When CuZnS2 in P3m1, trigonal (+2% isotropic strain within the (0001) plane) is calculated with r²SCAN, the calculated band gap Eg is 0.0 eV.
We ran PET-OMat-S+D3(BJ) (machine-learned potential) on BaAl2PbO6 in R32 (at 4.5 GPa) and found that its V/N is 11 A^3/atom.